Calculated properties

BEEF-vdW + harmonic transition-state theory on rescaled rev-vdW-DF2 geometries and vibrations gives H diffusion toward the bulk at the Mo(111) surface (H coverage 1.9 atoms/nm², from the most stable subsurface site up to 2.15 Å deep to the most stable site at 2.15–4.3 Å depth, tunneling neglected) (remark: the same calculation in rev-vdW-DF2 missed its lab check) a decadic logarithm of the 200 °C rate coefficient in s⁻¹ of 11.0, a decadic logarithm of the 300 °C rate coefficient in s⁻¹ of 11.4 and a decadic logarithm of the 400 °C rate coefficient in s⁻¹ of 11.7.

transition-state theory on ωB97M-V//PBE0-D3(BJ) with Lindemann falloff gives the gas-phase reaction Al(CH3)Br2 → AlBr + CH3Br (remark: this method missed its lab check on main-group rates; the program warned about an electronic state) a log₁₀ of the unimolecular rate constant k_uni (s⁻¹) at 300 °C in 100 Pa of N2 of -24.5.

RPBE + harmonic transition-state theory on rescaled rev-vdW-DF2 geometries and vibrations gives subsurface S migration toward the (0001) surface of Ti (S coverage 1.9 nm⁻², lowest-energy subsurface site (depth ≤ 2.15 Å) → lowest-energy adsorption site) (remark: not checked against measurements; magnetic, but relaxed without spin; a whole plane shifted sideways, so it may depend on the slab's size; rough, as the saddle is mainly a motion of other atoms) a decadic logarithm of the 200 °C rate coefficient in s⁻¹ of 11.1, a decadic logarithm of the 300 °C rate coefficient in s⁻¹ of 11.4 and a decadic logarithm of the 400 °C rate coefficient in s⁻¹ of 11.7.

BEEF-vdW + harmonic transition-state theory on rescaled rev-vdW-DF2 geometries and vibrations gives outward diffusion of H at the Si/Ti-terminated TiSi(210) surface (axes b < c < a, 1.0 H atoms/nm², from its most stable site up to 2.15 Å deep to that on the surface, no tunneling) (remark: not checked against measurements) a decadic logarithm of the 200 °C rate coefficient in s⁻¹ of 8.8, a decadic logarithm of the 300 °C rate coefficient in s⁻¹ of 9.6 and a decadic logarithm of the 400 °C rate coefficient in s⁻¹ of 10.1.

r2SCAN+rVV10 + harmonic transition-state theory on rescaled rev-vdW-DF2 geometries and vibrations predicts that outward migration of carbon at the Al/Ru-terminated (110) surface of RuAl (carbon at 1.3 atoms per nm², moving from its lowest energy minimum at depths of 2.15 to 4.3 Å to its lowest at depths up to 2.15 Å) (remark: not checked against measurements; the slab may have a lower magnetic state) has a decadic logarithm of the 200 °C rate coefficient in s⁻¹ of -1.8, a decadic logarithm of the 300 °C rate coefficient in s⁻¹ of 0.9 and a decadic logarithm of the 400 °C rate coefficient in s⁻¹ of 2.7.

RPBE + harmonic transition-state theory on rescaled rev-vdW-DF2 geometries and vibrations gives inward diffusion of S at the Si/Ti-terminated Ti5Si3(0001) surface (2.1 S atoms/nm², from its most stable site up to 2.15 Å deep to that 2.15 to 4.3 Å deep) (remark: not checked against measurements) a decadic logarithm of the 200 °C rate coefficient in s⁻¹ of -24.0, a decadic logarithm of the 300 °C rate coefficient in s⁻¹ of -17.6 and a decadic logarithm of the 400 °C rate coefficient in s⁻¹ of -13.0.

rev-vdW-DF2 + harmonic transition-state theory gives N penetration into γ-TiAl through its Al-terminated (110) surface (indices of the four-atom cell, 1.5 N atoms/nm², from its most stable site up to 2.15 Å deep to that 2.15 to 5 Å deep) (remark: not checked against measurements) a decadic logarithm of the 200 °C rate coefficient in s⁻¹ of -12.8, a decadic logarithm of the 300 °C rate coefficient in s⁻¹ of -8.3 and a decadic logarithm of the 400 °C rate coefficient in s⁻¹ of -5.1.

rev-vdW-DF2 + harmonic transition-state theory predicts that subsurface B migration toward the (10-10) surface of Ru (B coverage 1.4 nm⁻², lowest-energy subsurface site (depth ≤ 2.15 Å) → lowest-energy adsorption site) (remark: not checked against measurements; a host atom moved far off its site) has a decadic logarithm of the 200 °C rate coefficient in s⁻¹ of 4.5, a decadic logarithm of the 300 °C rate coefficient in s⁻¹ of 6.0 and a decadic logarithm of the 400 °C rate coefficient in s⁻¹ of 7.0.